BaZrO3 perovskite, (001) film at -3% biaxial strain, space group I4/mcm; r²SCAN+rVV10 (remark: not checked against measurements); deformation energy vs. the unstressed lattice: 131.1 meV per formula unit; average in-plane normal stress (positive in tension): -9.8 GPa
the reaction CH3C(CH2)OH* → CH2C(CH2)OH* + H* on Cu(111); harmonic transition-state theory on RPBE//rev-vdW-DF2 (remark: the reactant is unbound in this method, so this means little); log10(kf/s⁻¹) at 200 °C: -1.2; log10(kf/s⁻¹) at 300 °C: 1.1; log10(kf/s⁻¹) at 400 °C: 2.8
polar orthorhombic (Pca21) ZrO2 with Nd on 6.25% of the cation sites and compensating vacancies on 1.56% of the O sites, stress-free, one quasi-random Zr30Nd2O63 cell, single domain, axis 1 the long one and 3 along the polarization as counted from fluorite; hybrid DFT (HSE06) (remark: not checked against measurements); piezoelectric charge constant d33: -1.8 pm/V; piezoelectric charge constant d31: -4.2 pm/V; piezoelectric charge constant d32: -2.8 pm/V; piezoelectric charge constant d15: -5.0 pm/V; piezoelectric charge constant d24: 7.3 pm/V; clamped-film piezoelectric coefficient d33,f along c: -3.82 pm/V
bimolecular oxidative-addition reaction between RhCl(PF3)(g) and H2O(g) producing RhH(OH)Cl(PF3)(g); PBE0-D3(BJ)//ωB97X-D3(BJ) (remark: the same calculation in ωB97M-V missed its lab check on transition metals' reaction enthalpies; a species has a lower, rearranged form); ΔH_rxn at 298 K: -24.3 kJ/mol
amorphous mixed oxide of indium, gallium and zinc in the atomic proportions 1:1:2, In atom (bonded to 6 O at 2.11 to 2.48 Å), defect-free, quenched sample 6; r²SCAN with semicore states (remark: such values missed their lab check, which had only other elements; a learned potential made the glass); nuclear quadrupole interaction constant C_Q(¹¹⁵In): 207 MHz
O vacancy near an interface of the Hf0.5Zr0.5O2/SiO2/Si(001) stack, 0.9 Å into the amorphous Hf0.5Zr0.5O2 from interface 3, the second interface of SiO2 with Hf0.5Zr0.5O2, at a site bonded to 1 Si + 2 Zr; DFT (r2SCAN) (remark: one site in one model; one charge is only metastable; the glass itself may hold the carrier; the same calculation in HSE06 missed its lab check); E(+1/0) − EV, with EV of Si: -0.57 eV; E(0/-1) − EV, with EV of Si: 1.01 eV
cubic Ir (Fm-3m), free-standing 1.16 nm thick (100) film, 6 atomic layers, with 6.7 N atoms/nm² adsorbed in an ordered layer on the top face, 300 K, current along [001]; PBEsol + non-self-consistent spin-orbit coupling on rescaled r²SCAN geometries (remark: not checked against measurements); ballistic conductance per unit width: 17.6 G₀/nm; ballistic conductance normalised to cross-sectional area: 1.19 ×10¹⁵ S/m²; ballistic conductance per unit area normalised by its bulk value: 0.609; σ/σ_bulk (same constant τ): 0.349; ballistic conductance normalized to the clean-film value in the same crystallographic direction: 0.778
first intermediate in the aqueous cleavage of the Sn-O bond of Sn(OH)3-OSn(OH)3 (a cluster model of SnO2) by H2O2 (keeping its O-O bond), 3 further explicit waters, etchant at 1 mol/L, a path on which the metal first binds the new group; at this point: with the bond whole and a new group other than water on the metal; ωB97M-V/SMD//B3LYP-D4; Wiberg bond order (WBO) of the tin–oxygen bond to the leaving group: 0.42; partial charge on the central Sn from IAO population analysis: 1.96 e; IAO charge on the leaving O: -0.85 e
aqueous Si-H on the dimer of a nine-atom cage cut from Si(100) and capped with H, before any attack on the bond shown by the dash; ωB97M-V/SMD//B3LYP-D4; Wiberg bond order (WBO) of the silicon–hydrogen bond to the leaving group: 0.96; partial charge on the central Si from IAO population analysis: 0.04 e; IAO charge on the leaving H: -0.08 e; ε_HOMO: -8.945 eV; E_LUMO (possibly a diffuse state): 0.280 eV
amorphous form of InGaZnO4, O atom (bonded to 4 In at 2.11 to 2.35 Å), defect-free, quenched sample 8; HSE06 on r²SCAN geometries (remark: such values missed their lab check; a learned potential made the glass); ¹⁷O QCC (C_Q): 2.89 MHz
Mo (110), bare, reaction Ru(tmm)(CO)3 → C7H5O3Ru* + H* (by C-H scission; Ru(tmm)(CO)3 = tricarbonyl(trimethylenemethane)ruthenium) at a full inhibitor layer of pyridine (bound by pyridine → C5H4N* + ½ H2; 4.6 per nm²), 1.54 nm² cell; optB88-vdW//r²SCAN+rVV10 (remark: not checked against measurements); energy of the transition state with respect to the separated reactants: 2.15 eV; activation energy Ea referenced to the adsorbed state: 2.76 eV; change in transition-state energy on inhibition, inhibited minus uninhibited, most favourable site on each surface: 6.43 eV; ΔEr for forming the adsorbed products from the non-interacting reactants: 0.98 eV
orthorhombic Pca2_1 ZrO2 with Al and Ga on 3.12% and 3.12% of the cation sites and compensating V_O on 1.56% of the O sites, stress-free, one quasi-random Zr30AlGaO63 cell, uniform polarization reversal with oxygen crossing the cation planes, through Pbcm; DFT (r2SCAN) (remark: the same calculation in r2SCAN+rVV10 missed its lab check; real films switch at far lower fields); intrinsic coercive field from the maximum slope of the switching path, forward: 15.7 MV/cm; intrinsic switching field from the maximum slope of the energy path, backward: 12.9 MV/cm
trimethyl(pyrrolidino)silane adsorbed on hydroxylated α-Al2O3(0001), with 15.3 bridging OH per nm², coverage 0.73 per nm², intact; HSE06-D3//r²SCAN+rVV10 (remark: not checked against measurements); adsorption energy E_ads (negative = exothermic): -0.99 eV
P42/nmc-phase HfO2 whose cation sites are 3.12% Mg and whose O sites are 1.56% vacant, the vacancies compensating the dopant, clamped to the polar phase's (111) plane at -3% biaxial strain, in its own lowest orientation, one quasi-random Hf31MgO63 cell; r²SCAN+rVV10 (remark: the tetragonal cell is distorted, and is tetragonal only on average); mean Born charge of magnesium: 2.26 e; mean Born charge of hafnium: 5.02 e; mean Born charge of oxygen: -2.51 e
the product complex of the gas-phase protolysis Rh(CH2CHCH2)3 + HN(CH3)2 → Rh(CH2CHCH2)2(N(CH3)2) + CH3CHCH2, singlet; r²SCAN-D4//ωB97X-D3(BJ) (remark: not checked against measurements); H − H(separated reactants) at 298 K: 35.5 kJ/mol
cubic Rh (Fm-3m), C_{i}; PBEsol + defect scattering theory; specific residual resistivity (dilute limit): 1.65 μΩ cm per at.%